Calculated properties

low quartz (SiO2), N_O–Sn_Si complex, charge -1, C1 symmetry, atom: the defect's N, with 1 Si and 1 Sn as neighbours / PBEsol at r2SCAN's lattice / ω_E (stiffest axis, all other atoms clamped): 964 cm⁻¹
gas-phase negative ion formation via e⁻ + IrOCl4 → IrCl4⁻ + O / CCSD(T)//ωB97X-D3(BJ) (remark: not checked against measurements; a large triples correction) / minimum energy thermochemically required for the reaction at 0 K: -1.52 eV